Computed values

Q: What does r2SCAN+rVV10 give for C27H28AsI2PPd (P1, triclinic)?
A: The nearest-neighbour bond length d(H–I) is 2.67 Å.

Task: estimate the r2SCAN+U result for HgO8PuV2 (C2/m, monoclinic).
Answer: nearest-neighbour bond length d(V–O) 1.68 Å, nearest-neighbour bond length d(Hg–O) 2.01 Å and nearest-neighbour bond length d(Pu–O) 2.23 Å

Task: estimate the r2SCAN result for AlCaMg2 (Cmcm, orthorhombic).
Answer: nearest-neighbour bond length d(Mg–Al) 2.89 Å and nearest-neighbour bond length d(Ca–Al) 3.20 Å

Q: What does r2SCAN+U give for Mo2Na3O6Sc (C2/m, monoclinic)?
A: The nearest-neighbour bond length d(Sc–O) is 2.13 Å, the nearest-neighbour bond length d(Mo–O) is 2.16 Å and the nearest-neighbour bond length d(Na–O) is 2.39 Å.

Task: estimate the r2SCAN+rVV10 result for Cs4RaCl6 (R-3c).
Answer: nearest-neighbour bond length d(Ra–Cl) 3.09 Å and nearest-neighbour bond length d(Cs–Cl) 3.46 Å

Q: What does r2SCAN give for Sr2ScVO6 (Fm-3m)?
A: The nearest-neighbour bond length d(V–O) is 1.87 Å, the nearest-neighbour bond length d(Sc–O) is 2.07 Å and the nearest-neighbour bond length d(Sr–O) is 2.79 Å.

Q: What does r2SCAN give for Al3La5Pd2 (Cmcm, orthorhombic)?
A: The nearest-neighbour bond length d(Pd–Al) is 2.53 Å, the nearest-neighbour bond length d(La–Pd) is 2.88 Å and the nearest-neighbour bond length d(La–Al) is 3.17 Å.

Q: What does r2SCAN+U give for KMn(PO4)2 (P-1)?
A: The nearest-neighbour bond length d(P–O) is 1.54 Å, the nearest-neighbour bond length d(Mn–O) is 1.87 Å and the nearest-neighbour bond length d(K–O) is 2.71 Å.

Q: What does r2SCAN give for CaLa5Ga6 (Cmmm)?
A: The nearest-neighbour bond length d(Ca–Ga) is 3.18 Å and the nearest-neighbour bond length d(La–Ga) is 3.19 Å.

Q: What does r2SCAN+rVV10 give for AlISe (Pca21, orthorhombic)?
A: The nearest-neighbour bond length d(Al–Se) is 2.42 Å and the nearest-neighbour bond length d(Al–I) is 2.48 Å.

Q: What does r2SCAN give for Hf2O7Ra3 (I4/mmm, tetragonal)?
A: The nearest-neighbour bond length d(Hf–O) is 2.07 Å and the nearest-neighbour bond length d(Ra–O) is 2.83 Å.

Q: What does r2SCAN+rVV10 give for C16H19BrN2O (P-1, triclinic)?
A: The nearest-neighbour bond length d(C–H) is 1.08 Å, the nearest-neighbour bond length d(C–O) is 1.23 Å, the nearest-neighbour bond length d(C–N) is 1.35 Å, the nearest-neighbour C–C distance is 1.37 Å and the nearest-neighbour bond length d(C–Br) is 1.86 Å.

Q: What does r2SCAN+rVV10 give for Ag2CsSrTe4 (I4mm, tetragonal)?
A: The nearest-neighbour bond length d(Ag–Te) is 2.81 Å, the nearest-neighbour Te–Te distance is 3.18 Å, the nearest-neighbour bond length d(Sr–Te) is 3.37 Å and the nearest-neighbour bond length d(Cs–Te) is 3.74 Å.

Q: What does r2SCAN give for B4Co2Ti (Immm, orthorhombic)?
A: The nearest-neighbour B–B distance is 1.77 Å, the nearest-neighbour bond length d(Co–B) is 2.01 Å and the nearest-neighbour bond length d(Ti–B) is 2.32 Å.

Task: estimate the r2SCAN result for AsCo5Cr (P4/mmm, tetragonal).
Answer: nearest-neighbour bond length d(Co–As) 2.36 Å, nearest-neighbour Co–Co distance 2.47 Å and nearest-neighbour bond length d(Cr–Co) 2.47 Å

Q: What does r2SCAN give for Sr2ScZrO6 (C2/m)?
A: The nearest-neighbour bond length d(Zr–O) is 2.08 Å, the nearest-neighbour bond length d(Sc–O) is 2.09 Å and the nearest-neighbour bond length d(Sr–O) is 2.52 Å.

Q: What does r2SCAN give for Mg2CoSn2 (P21/m)?
A: The nearest-neighbour bond length d(Co–Sn) is 2.53 Å and the nearest-neighbour bond length d(Mg–Co) is 2.68 Å.

Q: What does r2SCAN give for Se4VZr2 (C2/m, monoclinic)?
A: The nearest-neighbour bond length d(V–Se) is 2.59 Å and the nearest-neighbour bond length d(Zr–Se) is 2.68 Å.

Task: estimate the r2SCAN+U result for MoSb4O12 (I4/mmm).
Answer: nearest-neighbour bond length d(Sb–O) 1.93 Å and nearest-neighbour bond length d(Mo–O) 2.19 Å

Task: estimate the r2SCAN result for Ag2F8Si (C2/m, monoclinic).
Answer: nearest-neighbour bond length d(Si–F) 1.68 Å and nearest-neighbour bond length d(Ag–F) 2.04 Å

Task: estimate the r2SCAN+rVV10 result for AgS4UY (Imma, orthorhombic).
Answer: nearest-neighbour bond length d(Ag–S) 2.57 Å, nearest-neighbour bond length d(U–S) 2.69 Å and nearest-neighbour bond length d(Y–S) 2.73 Å

Task: estimate the r2SCAN+rVV10 result for AuBa2Se (Pmmn, orthorhombic).
Answer: nearest-neighbour bond length d(Ba–Se) 3.26 Å and nearest-neighbour bond length d(Ba–Au) 3.32 Å

Q: What does r2SCAN+U give for Cd2Ni6O18PbTe3 (P63/m, hexagonal)?
A: The nearest-neighbour bond length d(Te–O) is 1.91 Å, the nearest-neighbour bond length d(Ni–O) is 2.03 Å, the nearest-neighbour bond length d(Cd–O) is 2.23 Å and the nearest-neighbour bond length d(Pb–O) is 2.66 Å.

Task: estimate the r2SCAN+rVV10 result for CmSCl (P21/c, monoclinic).
Answer: shortest Cm–S bond length 2.76 Å and shortest Cm–Cl bond length 2.84 Å

Q: What does r2SCAN+rVV10 give for EuI6Na3 (C2, monoclinic)?
A: The nearest-neighbour bond length d(Eu–I) is 3.12 Å and the nearest-neighbour bond length d(Na–I) is 3.15 Å.

Task: estimate the r2SCAN+rVV10 result for Cl6H8P2Pu (Fm-3m, cubic).
Answer: nearest-neighbour bond length d(P–H) 1.40 Å and nearest-neighbour bond length d(Pu–Cl) 2.59 Å

Q: What does r2SCAN give for GdAuO3 (Pbcm)?
A: The nearest-neighbour bond length d(Au–O) is 1.98 Å and the nearest-neighbour bond length d(Gd–O) is 2.32 Å.

Q: What does r2SCAN+rVV10 give for C10H16MoN6 (P-1, triclinic)?
A: The nearest-neighbour bond length d(C–H) is 1.09 Å, the nearest-neighbour bond length d(C–N) is 1.32 Å and the nearest-neighbour Mo–Mo distance is 2.11 Å.

Q: What does r2SCAN+rVV10 give for Pu4C2Br5 (C2/m)?
A: The nearest-neighbour C–C distance is 1.42 Å, the nearest-neighbour bond length d(Pu–C) is 2.26 Å and the nearest-neighbour bond length d(Pu–Br) is 2.93 Å.

Task: estimate the r2SCAN result for Be2H2KP (Cmcm, orthorhombic).
Answer: nearest-neighbour bond length d(Be–H) 1.51 Å, nearest-neighbour bond length d(Be–P) 2.16 Å and nearest-neighbour bond length d(K–H) 3.03 Å

Q: What does r2SCAN give for AgIn5 (Cmmm, orthorhombic)?
A: The nearest-neighbour In–In distance is 3.18 Å and the nearest-neighbour bond length d(Ag–In) is 3.19 Å.

Q: What does r2SCAN+rVV10 give for C5H9GdN2O8 (C2221)?
A: The nearest-neighbour bond length d(N–H) is 1.02 Å, the nearest-neighbour bond length d(H–C) is 1.09 Å, the nearest-neighbour bond length d(C–O) is 1.25 Å and the nearest-neighbour bond length d(Gd–O) is 2.31 Å.